Computed values

r²SCAN+rVV10//rev-vdW-DF2 gives the reaction Al(CH3)2* + MoO2I2* → Al(CH3)2I* + MoO2I* on Mo(321) (remark: this method puts whole depositions too far uphill) a surface reaction energy ΔE, each adsorbate in its own cell of 0.48 eV.
rev-vdW-DF2 gives the elementary step SiH* → H* + Si* on the Si-terminated Mo5Si3(110) slab (remark: not checked against measurements) a surface reaction energy ΔE, each adsorbate in its own cell of 0.00 eV.
RPBE//rev-vdW-DF2 predicts that the dissociation step H2(a) → 2 H(a) over Ru(0001) with an acac surface density of 1.9 nm⁻² (1.59 nm² cell, acac: acetylacetonate) (remark: not checked against measurements; an adsorbed state may be short-lived) has a surface reaction energy ΔE, each adsorbate in its own cell of -0.53 eV.
RPBE//rev-vdW-DF2 gives the surface reaction cyclo[CCCH2CHCCCHCH2](a) → CCHCH2CCCH2CHC(a) on the Ir(211) facet (remark: not checked against measurements) a surface reaction energy ΔE, each adsorbate in its own cell of -0.13 eV.
r²SCAN+rVV10//rev-vdW-DF2 gives the dissociation of adsorbed AlH(CH3)2F into adsorbed AlH(CH3)F and CH3 on the Al-terminated Al3Ta(110) surface (remark: this method puts whole depositions too far uphill) a surface reaction energy ΔE, each adsorbate in its own cell of -0.20 eV.
r²SCAN+rVV10//rev-vdW-DF2 gives the reaction Ni(EtCp)* + H* → Ni* + EtCpH* on Ni(111) (EtCpH: 1-ethylcyclopentadiene) (remark: this method puts whole depositions too far uphill) a surface reaction energy ΔE, each adsorbate in its own cell of 0.99 eV.
ωB97M-V//r²SCAN+rVV10 gives the reaction Si-H* + MoO2Cl2 → Si-(MoO2Cl2·H)* on fully H-covered 4H-SiC(0001) with one adatom on each top Si site (0.98 nm² cell) (remark: not checked against measurements; on the hexagonally stacked one of this polytype's two terraces) a ΔE, separated reactants → adsorbed products of -0.90 eV.
r²SCAN+rVV10//rev-vdW-DF2 gives decomposition of adsorbed Al(CH3)2ClI to adsorbed Al(CH3)ClI and adsorbed CH3 on Al-terminated θ-CuAl2(001) (remark: this method puts whole depositions too far uphill) a surface reaction energy ΔE, each adsorbate in its own cell of -0.17 eV.
rev-vdW-DF2 gives the CH3NCHO + O → CH3NCO + OH reaction with all species adsorbed on Cu(111) (remark: not checked against measurements) a surface reaction energy ΔE, each adsorbate in its own cell of 0.29 eV.
r²SCAN+rVV10//rev-vdW-DF2 gives the reaction CH3CCH* → CH3CC* + H* on Si-terminated Mo3Si(110) (remark: not checked against measurements) a surface reaction energy ΔE, each adsorbate in its own cell of 0.63 eV.
HSE06-D3(BJ)//r²SCAN+rVV10 gives the reaction O-H* + Mo(NtBu)2(NMe2)2 → O-Mo(NtBu)(NHtBu)(NMe2)2* (Mo(NtBu)2(NMe2)2 = bis(tert-butylimido)bis(dimethylamido)molybdenum) on a-SiO2 with a surface OH coverage of 4.1 per nm² (1.45 nm² cell) (remark: not checked against measurements; one patch of a glass that a learned potential made; the reference surface relaxed to a lower form; the slab has a lower form) a ΔE, separated reactants → adsorbed products of -1.67 eV.
r²SCAN+rVV10//rev-vdW-DF2 predicts that scission of surface-bound AlH(CH3)2Cl into surface-bound AlH(CH3)Cl and CH3 on the Al/Sc termination of Al3Sc(111) (remark: this method puts whole depositions too far uphill) has a surface reaction energy ΔE, each adsorbate in its own cell of -0.03 eV.